First-principles data

crystal	symmetry	case	theory	remark	result
Ir	Fm-3m	randomly placed Mg atoms on Ir sites, 2.9 per 100 lattice sites	DFT-PBEsol	-	typical d_NN(Mg–Mg) 4.49 Å; typical distance d(Mg–Ir) to the closest Ir atom 2.70 Å; typical d_NN(Ir–Ir) 2.69 Å
clean 2×1-reconstructed Si(001) surface	-	band of the bend of SiH bonded to Ge and two Si (2 modes per cell) at the reacting site after the step SiH3Cl(g) → SiH2Cl* + H* (at the two atoms of one dimer (bare Si and bare Ge)), A_cell = 2.4 nm²	r²SCAN+rVV10	the product may have lower forms	ν̃_harm of the band's lowest-wavenumber component 603 cm⁻¹; harmonic frequency ω of the band's highest-frequency mode 622 cm⁻¹